r²SCAN on HSE06 geometries run on wurtzite gallium mononitride, Pt_Ga, charge 0, spin 3/2, about C3v symmetry, nucleus: Ga with 4 N at 1.93 to 1.95 Å, 3.21 Å from the atom with the most spin, mean of 6 alike (remark: the isotropic part lacks core polarization; in a test radical the isotropic part was over 25% off the all-electron value) finished: ⁶⁹Ga isotropic hyperfine coupling = -5.42 MHz, axial hyperfine coupling constant b of ⁶⁹Ga (with A∥ = a + 2b) = -0.71 MHz
HSE06 hybrid DFT run on monoclinic gallium sesquioxide, Co_Ga, charge -1, spin 3/2, on the Ga site with 6 O at a mean 2.00 Å, about Cs symmetry, nucleus: Ga with 4 O at 1.81 to 1.87 Å, 3.34 Å from the atom with the most spin, mean of 2 alike (remark: the isotropic part lacks core polarization) finished: ⁶⁹Ga isotropic hyperfine coupling = 2.62 MHz, axial hyperfine coupling constant b of ⁶⁹Ga (with A∥ = a + 2b) = 0.38 MHz
DD-PBE0 on HSE06 geometries run on rutile SnO2 (space group P42/mnm), Ga on Sn's site, charge 0, spin 1/2, about C2v symmetry, nucleus: Ga with 6 O at 1.90 to 2.20 Å, part of the defect, 2.2 Å from the atom with the most spin (remark: the isotropic part lacks core polarization) finished: ⁶⁹Ga isotropic hyperfine coupling = -26.2 MHz, axial hyperfine coupling constant b of ⁶⁹Ga (with A∥ = a + 2b) = 0.15 MHz
HSE06 hybrid DFT run on zinc-blende gallium monoarsenide, Hᵢ, charge 0, spin 1/2, about C3v symmetry, nucleus: Ga with 1 H at 1.68 Å and 3 As at 2.43 Å, 3.39 Å from the atom with the most spin (remark: this charge is never the stable one; the isotropic part lacks core polarization) finished: ⁶⁹Ga isotropic hyperfine coupling = 1016 MHz, axial hyperfine coupling constant b of ⁶⁹Ga (with A∥ = a + 2b) = 63.0 MHz
DD-PBE0 on HSE06 geometries run on monoclinic indium gallium zinc oxide (space group P2/m, no. 10), Hᵢ-Va_Zn pair, Ga and Zn ordered in rows, charge 0, spin 1/2, about C1 symmetry, nucleus: Ga with 4 O at 1.82 to 1.88 Å, 2.69 Å from the atom with the most spin (remark: this charge is never the stable one; the isotropic part lacks core polarization) finished: ⁶⁹Ga isotropic hyperfine coupling = -31.2 MHz, axial hyperfine coupling constant b of ⁶⁹Ga (with A∥ = a + 2b) = 0.23 MHz
PBEsol on HSE06 geometries run on zinc-blende GaP (space group F-43m), interstitial H, charge 0, spin 1/2, about C3v symmetry, nucleus: Ga with 4 P at 2.37 to 2.63 Å, with the most spin (remark: this charge is never the stable one; the isotropic part lacks core polarization) finished: ⁶⁹Ga isotropic hyperfine coupling = 1244 MHz, axial hyperfine coupling constant b of ⁶⁹Ga (with A∥ = a + 2b) = 54.9 MHz